Simulation summary

hybrid DFT (HSE06) predicts that a (100) slab of Ag₂GaBS₄ [I-4] (slab thickness = 8.2 Å) has an electron affinity (EA) of 3.7 eV. hybrid DFT (HSE06) predicts that a (11-20) slab of UBi₂O₆ [P-3m1] (slab thickness = 7.8 Å) has a calculated energy band gap of 2.8 eV.